First-principles data

1. amorphous 2:3:1 indium-gallium-zinc oxide, In atom (bonded to 5 O; 2.47 Å from the defect) at an O vacancy (charge 0; the missing O was bonded to 2 Ga and 1 Zn; nearest metals Ga at 1.5 Å, Zn at 1.8 Å, In at 2.5 Å, Ga at 3.0 Å and Zn at 3.2 Å): LAK on r2SCAN geometries (remark: such values missed their lab check, which had only other elements; a learned potential made the glass; the sign means little, as η is near 1) quadrupole coupling C_Q of ¹¹⁵In -307 MHz